Simulation summary

## Al2O7Sb2Sr (0001) (space group R32)
r2SCAN results
γ_surf: 0.75 J/m²

## FeSbTe (space group P21/c)
r2SCAN results
bulk modulus B0: 71 GPa

## S3Zr2 (001) (space group C2/m)
r2SCAN results
γ_surf: 0.64 J/m²

## AlFO4Sr3 (100) (space group I4/mcm)
r2SCAN results
γ_surf: 1.14 J/m²